Simulation summary

In on Ga's site next to Ti on Ga's site in beta-Ga2O3 [C2/m] was studied in PBE0, where its complex binding energy (positive means attraction) for (In_Ga–Ti_Ga)• from In_Ga× + Ti_Ga• equals 0.03 eV and its complex binding energy (positive means attraction) for (In_Ga–Ti_Ga)× from In_Ga× + Ti_Ga× equals 0.01 eV.
Within r2SCAN+rVV10, the (211̄) surface plane of monoclinic antimony trisulfide [P2₁/m] (top layer Sb₂S₃, then Sb₂S₃) is found to have an E_surf of 0.3 J/m2.